DFT results

1. copper (#225), iodine hopping between interstitial positions, resting state: I_Cu + kicked-out Cu: r²SCAN (remark: not checked against measurements; the small cell strains the interstitial, raising its energy; the small cell strains the saddle, raising its energy) activation barrier for 3D migration neglecting zero-point vibrational energy 0.97 eV, zero-point-corrected energy barrier to three-dimensional migration 0.97 eV
2. cyclo[CCHCH(O)CHCHCH]_ad + O_ad → cyclo[CCCH(O)CHCHCH]_ad + OH_ad on the (110) surface of Mo: rev-vdW-DF2 r(C···H) of the scissile bond in the transition structure 1.58 angstrom, H-O separation at the saddle point for the nascent bond 1.17 angstrom, ν_imag of the transition state (magnitude, slab frozen) 1189 cm⁻¹, q_ads(TS), net Bader charge -2.61 e, ΔE_ZPE‡ for the forward reaction -0.14 eV